Computed values

At the r2SCAN+rVV10 level, the reaction Si-H + HCl → Si-Cl + H2 of one molecule with one Si-H bond in amorphous hydrogenated silicon carbonitride (a-SiCN:H) containing 39 at.% hydrogen (Si₃₆N₂₂C₂₈H₅₄ model) (at one 1.5 Å bond picked for a low transition state, with the attacked Si bonded to 1 H, 2 N and 1 C, and the leaving H to 1 Si, in the product) (remark: the glass is a bond-switching model) shows an atoms-in-molecules (AIM) charge on the Si undergoing attack of 2.97 e and a Bader charge of the molecule-derived Cl of -0.79 e. According to r2SCAN+rVV10, the reaction Si-CH3 + H2O → Si-OH + CH4 of one molecule with one Si-CH3 bond in organosilicate glass (SiCOH) in porous form (methyl:Si = 2:3, cell formula Si₂₇C₁₈O₄₅H₅₄) (at one 1.83 Å bond picked for a low transition state, with the attacked Si bonded to 3 O and 1 C, and the leaving C to 3 H and 1 Si at angles of 110°, 110° and 112° to the bond, before the molecule comes) (remark: the glass is a bond-switching model) has an atoms-in-molecules (AIM) charge on the Si undergoing attack of 3.16 e and a Bader charge on the leaving C atom of -0.74 e. At the r2SCAN+rVV10 level, the reaction Si-H + HCl → Si-Cl + H2 of one molecule with one Si-H bond in amorphous hydrogenated silicon carbide (a-SiC:H) containing 42 at.% hydrogen (Si₄₀C₄₄H₆₀ model) (at one 1.51 Å bond picked as typical, with the attacked Si bonded to 1 H and 3 C, and the leaving H to 1 Si, before the molecule comes) (remark: the glass is a bond-switching model) shows an atoms-in-molecules (AIM) charge on the Si undergoing attack of 2.76 e and a Bader charge on the leaving H atom of -0.67 e. At the r2SCAN+rVV10 level, the reaction Si-O + HBr → Si-Br + H-O of one molecule with one Si-O bond in a-SiO₂ (transition structure for scission of a representative 1.61 Å bond in a 158° Si–O–Si bridge, target Si bound to 4 O, departing O to 2 Si) (remark: a learned potential made the glass) shows an atoms-in-molecules (AIM) charge on the Si undergoing attack of 3.14 e, a Bader charge on the leaving O atom of -1.51 e, a Bader charge of the molecule-derived Br of -0.65 e and a net Bader charge on the transferring H of 0.65 e.